Computed values

According to r2SCAN, a Ga atom (bonded to 3 O and 1 H; to 4 O without the defect; 1.80 Å from the defect) at an O vacancy holding one H (charge +1; as H on metal; the missing O was bonded to 2 Ga and 1 Zn; nearest metals Ga at 1.8 Å, Ga at 1.9 Å, Zn at 2.6 Å, Zn at 3.0 Å and Zn at 3.2 Å) in amorphous InGaZnO4 of low density (5.24 g/cm³) (remark: such values missed their lab check; a learned potential made the glass) has a quadrupole coupling C_Q of ⁷¹Ga of 34.1 MHz and a field-gradient asymmetry η of 0.41.
At the HSE06 on r²SCAN geometries level, a Ga atom (bonded to 5 O; 3.39 Å from the defect) at an O vacancy holding one H (charge +1; as H on metal; the missing O was bonded to 3 Ga; nearest metals Ga at 1.9 Å, Ga at 2.2 Å, Ga at 2.3 Å, Ga at 3.3 Å and Ga at 3.7 Å) in Ga2O3 in the amorphous state (remark: such values missed their lab check; a learned potential made the glass) shows a quadrupole coupling C_Q of ⁷¹Ga of -23.4 MHz.